Computed values

According to RPBE, vacancy-assisted diffusion of substitutional nickel on tungsten sites in bcc W (path: the lowest for long-range travel) (remark: the same calculation in PBEsol missed its lab check) has a migration volume ΔV_m = ∂E_m/∂P of 0.1 Å^3, a strain derivative of the migration barrier for biaxial strain in the (110) plane (tensile positive), minimum over orientations of -54 meV/%, a biaxial strain sensitivity of the activation energy for migration, (110) plane, tension positive, signed maximum over orientations of 37 meV/%, a minimum strain derivative of the migration barrier over orientations, uniaxial stress along [100] (tensile strain positive) of -11 meV/% and a highest change in migration barrier per unit tensile strain over all orientations, uniaxial stress along [100] of 4 meV/%.
According to RPBE, vacancy-assisted diffusion of substitutional carbon on nitrogen sites in theta-TaN in P-6m2, #187 (path: the lowest for long-range travel within one plane) (remark: a rival form or path lies close; a doubtful electronic state; not checked against measurements) has a migration volume ΔV_m = ∂E_m/∂P of 2.5 Å^3, a ∂E_m/∂ε_biax in the (001) plane, tensile strain positive of -203 meV/%, a minimum strain derivative of the migration barrier over orientations, uniaxial stress along [100] (tensile strain positive) of -129 meV/% and a highest change in migration barrier per unit tensile strain over all orientations, uniaxial stress along [100] of -7 meV/%.
According to HSE06, interstitial chromium (Cr(i)) diffusion in rutile GeO2 (path: the lowest for long-range travel along one line, charge +3) (remark: a rival form or path lies close; not checked against measurements) has a migration volume ΔV_m = ∂E_m/∂P of 0.3 Å^3.
At the RPBE level, vacancy-assisted diffusion of substitutional tin on niobium sites in bcc Nb (path: the lowest for long-range travel) (remark: a rival form or path lies close; an unconfirmed saddle; the same calculation in PBEsol missed its lab check) shows a migration volume ΔV_m = ∂E_m/∂P of 0.5 Å^3, a strain derivative of the migration barrier for biaxial strain in the (110) plane (tensile positive), minimum over orientations of -75 meV/%, a biaxial strain sensitivity of the activation energy for migration, (110) plane, tension positive, signed maximum over orientations of 51 meV/%, a minimum strain derivative of the migration barrier over orientations, uniaxial stress along [100] (tensile strain positive) of -26 meV/% and a highest change in migration barrier per unit tensile strain over all orientations, uniaxial stress along [100] of 11 meV/%.
According to HSE06, interstitial argon (Ar(i)) diffusion in rhombohedral perovskite LaAlO3 (path: the lowest for long-range travel, charge 0) (remark: rough, as the host's stress is far from linear; a rival form or path lies close; not checked against measurements) has a migration volume ΔV_m = ∂E_m/∂P of 3.6 Å^3, a ∂E_m/∂ε_biax in the (001) plane, tensile strain positive of -136 meV/%, a minimum strain derivative of the migration barrier over orientations, uniaxial stress along [100] (tensile strain positive) of -211 meV/% and a highest change in migration barrier per unit tensile strain over all orientations, uniaxial stress along [100] of 124 meV/%.
According to HSE06, S migration by the interstitial mechanism in hexagonal La2O3 in P-3m1 (path: the lowest for long-range travel within one plane, charge +2) (remark: a rival form or path lies close; not checked against measurements) has a migration volume ΔV_m = ∂E_m/∂P of 9.8 Å^3, a ∂E_m/∂ε_biax in the (001) plane, tensile strain positive of 19 meV/%, a minimum strain derivative of the migration barrier over orientations, uniaxial stress along [100] (tensile strain positive) of -122 meV/% and a highest change in migration barrier per unit tensile strain over all orientations, uniaxial stress along [100] of 66 meV/%.
At the HSE06 level, interstitial chlorine (Cl(i)) diffusion in zinc-blende GaP (path: the lowest for long-range travel, charge -1) (remark: a rival form or path lies close; not checked against measurements) shows a migration volume ΔV_m = ∂E_m/∂P of 1.5 Å^3, a strain derivative of the migration barrier for biaxial strain in the (001) plane (tensile positive), minimum over orientations of -14 meV/%, a biaxial strain sensitivity of the activation energy for migration, (001) plane, tension positive, signed maximum over orientations of 0 meV/%, a minimum strain derivative of the migration barrier over orientations, uniaxial stress along [110] (tensile strain positive) of -66 meV/% and a highest change in migration barrier per unit tensile strain over all orientations, uniaxial stress along [110] of 52 meV/%.
According to HSE06, vacancy-assisted diffusion of substitutional beryllium on yttrium sites in bixbyite Y2O3 (path: the lowest for long-range travel, charge -4) (remark: the pair may not be bound; a rival form or path lies close; not checked against measurements) has a migration volume ΔV_m = ∂E_m/∂P of 3.3 Å^3, a strain derivative of the migration barrier for biaxial strain in the (001) plane (tensile positive), minimum over orientations of -159 meV/%, a biaxial strain sensitivity of the activation energy for migration, (001) plane, tension positive, signed maximum over orientations of 85 meV/%, a minimum strain derivative of the migration barrier over orientations, uniaxial stress along [110] (tensile strain positive) of -108 meV/% and a highest change in migration barrier per unit tensile strain over all orientations, uniaxial stress along [110] of 51 meV/%.